clean Cu(111), Cl atom (bonded to 3 Cu of the surface) of the adsorbed product of the step SiH2Cl2 → SiH2Cl* + Cl*, adsorbate coverage of 1.14 per nm² by r2SCAN+rVV10 (remark: the product may have lower forms) -> shortest Cl–Cu bond length to the surface 2.36 Å, maximum bond length r_max(Cl–Cu_surf) 2.37 Å, vertical distance above the highest heavy atom of the adsorbate-free surface 1.9 Å